Calculated properties

Task: estimate the G0W0@ωB97X-D3(BJ)//ωB97X-D3(BJ) result for gaseous TiCl(OMe)2 (name: chlorodimethoxotitanium) (remark: not checked against measurements).
Answer: binding energy of occupied level 13, counted from the highest, with levels of like energy grouped 23.5 eV and binding energy of occupied level 14, counted from the highest, with levels of like energy grouped 30.6 eV

Task: estimate the G0W0@ωB97X-D3(BJ)//ωB97X-D3(BJ) result for gaseous CoCl2(OH2) (name: aquadichlorocobalt) (remark: not checked against measurements).
Answer: binding energy of occupied level 13, counted from the highest, with levels of like energy grouped 14.8 eV, binding energy of occupied level 14, counted from the highest, with levels of like energy grouped 14.8 eV, binding energy of occupied level 15, counted from the highest, with levels of like energy grouped 15.1 eV, binding energy of occupied level 16, counted from the highest, with levels of like energy grouped 15.2 eV, binding energy of occupied level 17, counted from the highest, with levels of like energy grouped 17.5 eV and binding energy of occupied level 18, counted from the highest, with levels of like energy grouped 17.9 eV

Task: estimate the G0W0@ωB97X-D3(BJ)//ωB97X-D3(BJ) result for gaseous Pt(vtms)(CO)2 (name: dicarbonyl(vinyltrimethylsilane)platinum) (remark: not checked against measurements).
Answer: binding energy of occupied level 13, counted from the highest, with levels of like energy grouped 15.2 eV, binding energy of occupied level 14, counted from the highest, with levels of like energy grouped 16.1 eV, binding energy of occupied level 15, counted from the highest, with levels of like energy grouped 16.1 eV, binding energy of occupied level 16, counted from the highest, with levels of like energy grouped 16.1 eV, binding energy of occupied level 17, counted from the highest, with levels of like energy grouped 16.7 eV and binding energy of occupied level 18, counted from the highest, with levels of like energy grouped 19.2 eV

Q: What does G0W0@ωB97X-D3(BJ)//ωB97X-D3(BJ) give for gaseous WCl5(OSiMe3) (name: pentachloro(trimethylsiloxo)tungsten) (remark: not checked against measurements)?
A: The binding energy of occupied level 13, counted from the highest, with levels of like energy grouped is 15.3 eV, the binding energy of occupied level 14, counted from the highest, with levels of like energy grouped is 15.4 eV, the binding energy of occupied level 15, counted from the highest, with levels of like energy grouped is 18.2 eV, the binding energy of occupied level 16, counted from the highest, with levels of like energy grouped is 22.8 eV, the binding energy of occupied level 17, counted from the highest, with levels of like energy grouped is 23.7 eV and the binding energy of occupied level 18, counted from the highest, with levels of like energy grouped is 24.6 eV.

Task: estimate the G0W0@ωB97X-D3(BJ)//ωB97X-D3(BJ) result for gaseous Ni(CO)2(CNMe) (name: dicarbonyl(methyl isocyanide)nickel) (remark: not checked against measurements).
Answer: binding energy of occupied level 13, counted from the highest, with levels of like energy grouped 18.5 eV, binding energy of occupied level 14, counted from the highest, with levels of like energy grouped 18.9 eV, binding energy of occupied level 15, counted from the highest, with levels of like energy grouped 25.3 eV, binding energy of occupied level 16, counted from the highest, with levels of like energy grouped 30.2 eV and binding energy of occupied level 17, counted from the highest, with levels of like energy grouped 34.2 eV

Q: What does G0W0@ωB97X-D3(BJ)//ωB97X-D3(BJ) give for gaseous MnMe(CO)2 (name: dicarbonyl(methyl)manganese) (remark: not checked against measurements)?
A: The binding energy of occupied level 13, counted from the highest, with levels of like energy grouped is 16.1 eV, the binding energy of occupied level 14, counted from the highest, with levels of like energy grouped is 16.4 eV, the binding energy of occupied level 15, counted from the highest, with levels of like energy grouped is 19.4 eV, the binding energy of occupied level 16, counted from the highest, with levels of like energy grouped is 20.7 eV and the binding energy of occupied level 17, counted from the highest, with levels of like energy grouped is 35.2 eV.

Q: What does G0W0@ωB97X-D3(BJ)//ωB97X-D3(BJ) give for gaseous RhI4 (name: rhodium tetraiodide) (remark: not checked against measurements)?
A: The binding energy of occupied level 13, counted from the highest, with levels of like energy grouped is 10.8 eV, the binding energy of occupied level 14, counted from the highest, with levels of like energy grouped is 11.1 eV, the binding energy of occupied level 15, counted from the highest, with levels of like energy grouped is 11.8 eV, the binding energy of occupied level 16, counted from the highest, with levels of like energy grouped is 12.1 eV, the binding energy of occupied level 17, counted from the highest, with levels of like energy grouped is 12.2 eV and the binding energy of occupied level 18, counted from the highest, with levels of like energy grouped is 12.3 eV.

Q: What does G0W0@ωB97X-D3(BJ)//ωB97X-D3(BJ) give for gaseous Nb(tBu)F4 (name: (tert-butyl)tetrafluoroniobium) (remark: not checked against measurements)?
A: The binding energy of occupied level 13, counted from the highest, with levels of like energy grouped is 16.3 eV, the binding energy of occupied level 14, counted from the highest, with levels of like energy grouped is 16.4 eV, the binding energy of occupied level 15, counted from the highest, with levels of like energy grouped is 16.5 eV, the binding energy of occupied level 16, counted from the highest, with levels of like energy grouped is 16.7 eV, the binding energy of occupied level 17, counted from the highest, with levels of like energy grouped is 17.2 eV and the binding energy of occupied level 18, counted from the highest, with levels of like energy grouped is 18.7 eV.

Q: What does G0W0@ωB97X-D3(BJ)//ωB97X-D3(BJ) give for gaseous TaCl4(O2CH) (name: tetrachloro(formato)tantalum) (remark: not checked against measurements)?
A: The binding energy of occupied level 13, counted from the highest, with levels of like energy grouped is 14.9 eV, the binding energy of occupied level 14, counted from the highest, with levels of like energy grouped is 16.9 eV, the binding energy of occupied level 15, counted from the highest, with levels of like energy grouped is 17.8 eV, the binding energy of occupied level 16, counted from the highest, with levels of like energy grouped is 18.3 eV, the binding energy of occupied level 17, counted from the highest, with levels of like energy grouped is 21.7 eV and the binding energy of occupied level 18, counted from the highest, with levels of like energy grouped is 24.8 eV.

Q: What does G0W0@ωB97X-D3(BJ)//ωB97X-D3(BJ) give for gaseous GeFCl2 (name: dichlorofluorogermyl radical) (remark: not checked against measurements)?
A: The binding energy of occupied level 13, counted from the highest, with levels of like energy grouped is 18.5 eV, the binding energy of occupied level 14, counted from the highest, with levels of like energy grouped is 19.0 eV, the binding energy of occupied level 15, counted from the highest, with levels of like energy grouped is 25.6 eV, the binding energy of occupied level 16, counted from the highest, with levels of like energy grouped is 26.2 eV and the binding energy of occupied level 17, counted from the highest, with levels of like energy grouped is 36.5 eV.

Task: estimate the G0W0@ωB97X-D3(BJ)//ωB97X-D3(BJ) result for gaseous WCl5(SMe) (name: pentachloro(methanethiolato)tungsten) (remark: not checked against measurements).
Answer: binding energy of occupied level 13, counted from the highest, with levels of like energy grouped 15.5 eV, binding energy of occupied level 14, counted from the highest, with levels of like energy grouped 15.9 eV, binding energy of occupied level 15, counted from the highest, with levels of like energy grouped 21.0 eV, binding energy of occupied level 16, counted from the highest, with levels of like energy grouped 24.7 eV, binding energy of occupied level 17, counted from the highest, with levels of like energy grouped 24.8 eV and binding energy of occupied level 18, counted from the highest, with levels of like energy grouped 25.1 eV

Task: estimate the G0W0@ωB97X-D3(BJ)//ωB97X-D3(BJ) result for gaseous InCl(OEt) (name: chloro(ethoxo)indium) (remark: not checked against measurements).
Answer: binding energy of occupied level 13, counted from the highest, with levels of like energy grouped 16.3 eV, binding energy of occupied level 14, counted from the highest, with levels of like energy grouped 20.3 eV, binding energy of occupied level 15, counted from the highest, with levels of like energy grouped 23.7 eV, binding energy of occupied level 16, counted from the highest, with levels of like energy grouped 23.8 eV, binding energy of occupied level 17, counted from the highest, with levels of like energy grouped 24.0 eV and binding energy of occupied level 18, counted from the highest, with levels of like energy grouped 25.2 eV

Task: estimate the G0W0@ωB97X-D3(BJ)//ωB97X-D3(BJ) result for gaseous W(CO)4(NH3) (name: amminetetracarbonyltungsten) (remark: not checked against measurements).
Answer: binding energy of occupied level 13, counted from the highest, with levels of like energy grouped 18.6 eV, binding energy of occupied level 14, counted from the highest, with levels of like energy grouped 18.8 eV, binding energy of occupied level 15, counted from the highest, with levels of like energy grouped 18.9 eV, binding energy of occupied level 16, counted from the highest, with levels of like energy grouped 30.1 eV, binding energy of occupied level 17, counted from the highest, with levels of like energy grouped 32.9 eV and binding energy of occupied level 18, counted from the highest, with levels of like energy grouped 33.9 eV

Task: estimate the G0W0@ωB97X-D3(BJ)//ωB97X-D3(BJ) result for gaseous FeOCl (name: chlorooxoiron) (remark: not checked against measurements; a ground state's spin is unsure).
Answer: binding energy of occupied level 13, counted from the highest, with levels of like energy grouped 27.5 eV and binding energy of occupied level 14, counted from the highest, with levels of like energy grouped 29.4 eV

Task: estimate the G0W0@ωB97X-D3(BJ)//ωB97X-D3(BJ) result for gaseous MoOCl(NMe2) (name: chloro(dimethylamido)oxomolybdenum) (remark: not checked against measurements; a ground state's spin is unsure).
Answer: binding energy of occupied level 13, counted from the highest, with levels of like energy grouped 13.6 eV, binding energy of occupied level 14, counted from the highest, with levels of like energy grouped 13.8 eV, binding energy of occupied level 15, counted from the highest, with levels of like energy grouped 13.8 eV, binding energy of occupied level 16, counted from the highest, with levels of like energy grouped 13.9 eV, binding energy of occupied level 17, counted from the highest, with levels of like energy grouped 14.7 eV and binding energy of occupied level 18, counted from the highest, with levels of like energy grouped 16.0 eV

Task: estimate the G0W0@ωB97X-D3(BJ)//ωB97X-D3(BJ) result for gaseous MnOCl2 (name: dichlorooxomanganese) (remark: not checked against measurements).
Answer: binding energy of occupied level 13, counted from the highest, with levels of like energy grouped 14.2 eV, binding energy of occupied level 14, counted from the highest, with levels of like energy grouped 14.7 eV, binding energy of occupied level 15, counted from the highest, with levels of like energy grouped 14.9 eV, binding energy of occupied level 16, counted from the highest, with levels of like energy grouped 15.1 eV, binding energy of occupied level 17, counted from the highest, with levels of like energy grouped 15.1 eV and binding energy of occupied level 18, counted from the highest, with levels of like energy grouped 15.5 eV